Simulation summary

Task: estimate the harmonic transition-state theory on optB88-vdW//rev-vdW-DF2 result for the reaction Si2H6* → SiH3SiH2* + H* on Mo(110) precovered with 2.3 acac per nm² (1.75 nm² cell, acac: acetylacetonate) (remark: the same calculation in rev-vdW-DF2 missed its lab check on clean surfaces' barriers; it may split as it lands; the layer has a lower arrangement that the search missed; further bonds break past the saddle).
Answer: log₁₀ of the forward rate constant kf (s⁻¹) at 200 °C 13.0, log₁₀ of the forward rate constant kf (s⁻¹) at 300 °C 13.0 and log₁₀ of the forward rate constant kf (s⁻¹) at 400 °C 13.0